{"compound": "Ruddlesden-Popper Sr5Ti4O13 with 2 K for Sr and 2 Ta for Ti in 2 formula units", "system": "lowest arrangement found, stress-free, space group C2, the ideal Ruddlesden-Popper cell's axes a ≤ b", "method": "LDA", "remark": "not checked against measurements; the cell is polar, so this may be a frozen ferroelectric's response; includes local shifts around the defects", "ionic polarization calculated from formal charges [μC cm⁻²]": 3.0}
{"compound": "Na/Nb co-doped BaTiO3 perovskite (4 Na replacing Ba and 4 Nb replacing Ti per 8 f.u.)", "system": "unstressed Cc phase, one quasi-random configuration, a ≤ b ≤ c in the pseudocubic frame", "method": "LDA", "remark": "not checked against measurements; the cell is polar, so this may be a frozen ferroelectric's response; includes local shifts around the defects", "ionic polarization calculated from formal charges [μC cm⁻²]": 21.9}
{"compound": "anatase cell of 16 TiO2 units with 3 V and 1 Li occupying Ti positions", "system": "lowest in energy of the arrangements tried, cell shape and volume relaxed, space group P1, parent anatase cell axes with a ≤ b", "method": "PBEsol", "remark": "not checked against measurements; the cell is polar, so this may be a frozen ferroelectric's response; includes local shifts around the defects", "ionic polarization calculated from formal charges [μC cm⁻²]": 8.7}
{"compound": "8-formula-unit perovskite BaZrO3 cell containing 2 Sc in place of Zr and 1 vacant O site", "system": "minimum-energy configuration among those sampled, fully optimized, P4/mmm symmetry, a ≤ b ≤ c in pseudocubic notation", "method": "r2SCAN+rVV10", "remark": "not checked against measurements; functionals disagree on whether it's polar; its symmetry isn't settled; includes local shifts around the defects", "ionic polarization calculated from formal charges [μC cm⁻²]": 0.0}
{"compound": "rutile-type TiO2 with 1 substitutional Zn on the Ti sublattice and 2 interstitial H per 16-formula-unit cell", "system": "most favorable arrangement found, cell and ions relaxed, space group P-1, axes referred to ideal rutile, a ≤ b", "method": "r2SCAN+rVV10", "remark": "not checked against measurements; the rutile cell can't hold a distortion that may lower it; functionals disagree on whether it's polar; undoped rutile TiO2 comes out much too soft; includes local shifts around the defects", "ionic polarization calculated from formal charges [μC cm⁻²]": 0.0}
{"compound": "TiO2:Al (rutile, 2 Al_Ti + 1 V_O in 8 f.u.)", "system": "min-energy config. found, (101) film, 50% of full strain to IrO2 lattice, SG P1, ideal rutile axes", "method": "r2SCAN+rVV10", "remark": "not checked against measurements; the film keeps a shear from its dopants' order; undoped rutile TiO2 comes out much too soft; includes local shifts around the defects", "ionic polarization calculated from formal charges [μC cm⁻²]": 12.3}